First-principles data

Task: estimate the GGA-PBEsol result for La2NiAl4Ge2 (space group I4/mmm).
Answer: bulk modulus B 84 GPa

Q: What does PET-OMat-S (machine-learned potential) give for CuHg2AlTe4 (space group Pmn21)?
A: The bulk modulus B is 40 GPa.

Task: estimate the PET-OMat-S (machine-learned potential) result for HfTiMn2Cu8Ga4 (space group I4/mmm).
Answer: bulk modulus B 124 GPa

Task: estimate the PET-OMat-S (machine-learned potential) result for Ca2Ni6Cu3Ag (space group Imm2).
Answer: bulk modulus B 111 GPa

Task: estimate the PET-MAD-S 1.6 (machine-learned potential) result for IrRh2S8 (space group P-1).
Answer: bulk modulus B 100 GPa

Task: estimate the PET-OMAD-S (machine-learned potential) result for LaRhGe (space group I41md) (remark: doubtful: it relaxed to a cell whose proportions differ from the given one's by over 8%).
Answer: bulk modulus B 94 GPa

Task: estimate the MACE-MPA-0 (machine-learned potential) result for BaSr3Cu2As2O2 (space group Pm).
Answer: bulk modulus B 53 GPa

Q: What does GGA-PBEsol give for Sc4CSe2S (space group Cmmm)?
A: The bulk modulus B is 104 GPa.

Q: What does PET-OMat-S (machine-learned potential) give for TiMo2Si3Ge3 (space group C2)?
A: The bulk modulus B is 166 GPa.

Q: What does MACE-MPA-0 (machine-learned potential) give for CoNi4 (space group I4/m)?
A: The bulk modulus B is 219 GPa.

Task: estimate the MACE-MPA-0 (machine-learned potential) result for Sn4HgSe5 (space group C2/m).
Answer: bulk modulus B 47 GPa

Q: What does r²SCAN give for Ba2Cu3Se2O2 (space group I4/mmm)?
A: The bulk modulus B is 69 GPa.

Q: What does GGA-PBEsol give for Co3Cu (space group R-3m)?
A: The bulk modulus B is 218 GPa.

Task: estimate the MACE-MPA-0 (machine-learned potential) result for LaY3Ni14 (space group R3m).
Answer: bulk modulus B 127 GPa

Task: estimate the GGA-PBEsol result for Y2IrIn (space group P4/mmm).
Answer: bulk modulus B 85 GPa

Q: What does r²SCAN give for BaZnO2 (barium zincate) (space group P3121)?
A: The bulk modulus B is 93 GPa.